formula	space group	theory	remark	energy relative to the I4/mmm phase [meV atom⁻¹]
Ag-Zn-Al compound Ag2Zn5Al	Pbam	SevenNet-0 (machine-learned potential)	-	5.91
Nb-Sn compound NbSn	Pm-3m	r2SCAN+rVV10	doubtful: it includes the strain energy of another functional's geometry	178.8
rock-salt SnTe	Fm-3m	DFT (PBEsol)	-	-72.47
Cr-Fe-Ru compound CrFe2Ru	P4mm	BEEF-vdW	not the ground state; doubtful: it includes the strain energy of another functional's geometry	-33.07